DFT results

formula & symmetry & system & functional & remark & result & measured \\
\hline
antifluorite beryllium carbide & - & - & r²SCAN & - & density 2.47 g cm⁻³; cohesion energy 5.36 eV/atom & density = 2.44 g/cm³ (given as specific gravity), cohesive energy = 5.12 eV per atom (cubic, atomization energy from thermochemical data at 298 K) \\
F20NTa3Zn4 & #12 & - & r²SCAN & - & formation energy -2.96 eV/atom & - \\
B4Ga2MgNiO12 & #2 & - & r²SCAN & - & G-modulus 104 GPa; modulus of elasticity 261 GPa & - \\
H2O6Sc2SeY2(0001) surface & #166 & - & r2SCAN+rVV10 & - & semilocal ionisation potential IP = E_vac − E_V 1.48 eV; electron affinity χ from a semilocal functional -0.34 eV & - \\
La3DyNi4 & P3m1 & interstitial H & r²SCAN & 4f moments left out & binding energy of a single interstitial H atom 1.02 eV; relaxation volume of one H interstitial 0.0 Å^3; M_tot(host cell + one H atom) − M_tot(host cell) -0.26 μB & - \\
Al4MgSb5 & #82 & - & r²SCAN & - & total magnetic moment per atom 0.00 μ_B/atom & - \\
cesium niobate (CsNbO3) & #99 & - & the study of doping limits (r2SCAN, against HSE06's band edges) & - & E_F − E_V at the p-type doping limit 0.63 eV & - \\
Al7Pd17TaZn7 & #216 & - & r²SCAN & - & computed electronic band gap 0.00 eV & - \\